Calculated properties

tetragonal Mg<sub>30</sub>MnAlO<sub>32</sub> (magnesium manganese aluminum oxide) (space group P4/mmm) was studied in r2SCAN+U, where its total magnetic moment per atom equals 0.1 μB per atom.